DFT results

DFT (LDA) run on Ga-doped wurtzite Zn0.67Mg0.33O with Ga on 4.17% of cation sites and charge-compensating vacancies on 2.08% of cation sites, relaxed lattice parameters and positions (zero stress), one Zn29Mg16Ga2O48 SQS, no configurational averaging (remark: not checked against measurements) finished: thickness-mode electromechanical coupling coefficient kt² = 13.5 %
DFT (r2SCAN) run on Pb2ZrTiO6 in R3m, Ir on Pb's site, on the 3a site with 9 O neighbours at a mean 2.77 Å finished: nearest-neighbor Ir-O distance (charge state +4) = 1.92 angstrom, off-center distance of the Ir dopant, charge state +4 = 0.53 angstrom, nearest-neighbor Ir-O distance (charge state +2) = 1.90 angstrom, off-center distance of the Ir dopant, charge state +2 = 1.38 angstrom, nearest-neighbor Ir-O distance (charge state +1) = 1.97 angstrom, off-center distance of the Ir dopant, charge state +1 = 1.36 angstrom
optB88-vdW//rev-vdW-DF2 run on dissociation of adsorbed CCCH2CH2CH(O)CO into adsorbed CCCH2CH2CH(C)O and O on Ir(100) (remark: the same calculation in rev-vdW-DF2 missed its lab check) finished: transition-state energy relative to the adsorbed reactant = 1.24 eV
PBEsol on HSE06 geometries run on cubic diamond (C), magnesium-aluminum pair (Mg_{C}–Al_{C}), q = +1, S = 1, approx. C3v finished: combined contribution of all aluminum atoms to the net spin magnetisation = 0.00 electrons, combined contribution of all carbon atoms to the net spin magnetisation = 1.90 electrons, combined contribution of all magnesium atoms to the net spin magnetisation = 0.10 electrons